DFT results

Task: estimate the B2GP-PLYP-D3(BJ)//ωB97X-D3(BJ) result for cleavage of the BBr–Br bond in gas-phase BBr2 (remark: not checked against measurements).
Answer: ΔE_diss(0 K) 2.86 eV